6-layer stack of BN in Ab Bc Ab Ca Ab Bc stacking, sites labeled bottom to top, uppercase for anions and lowercase for cations by optB86b-vdW (remark: not checked against measurements) => distance between neighboring atomic planes at the interface of layers 1 and 2 from the bottom 3.258 Å, distance between neighboring atomic planes at the interface of layers 2 and 3 from the bottom 3.249 Å, distance between neighboring atomic planes at the interface of layers 3 and 4 from the bottom 3.246 Å, distance between neighboring atomic planes at the interface of layers 4 and 5 from the bottom 3.247 Å, distance between neighboring atomic planes at the interface of layers 5 and 6 from the bottom 3.258 Å
stack of 6 WS2 monolayers in AbA BcB CaC BcB CaC BcB order, sites labeled bottom to top, uppercase for anions and lowercase for cations by optB86b-vdW (remark: not checked against measurements) => distance between neighboring atomic planes at the interface of layers 1 and 2 from the bottom 3.067 Å, distance between neighboring atomic planes at the interface of layers 2 and 3 from the bottom 3.065 Å, distance between neighboring atomic planes at the interface of layers 3 and 4 from the bottom 3.065 Å, distance between neighboring atomic planes at the interface of layers 4 and 5 from the bottom 3.066 Å, distance between neighboring atomic planes at the interface of layers 5 and 6 from the bottom 3.067 Å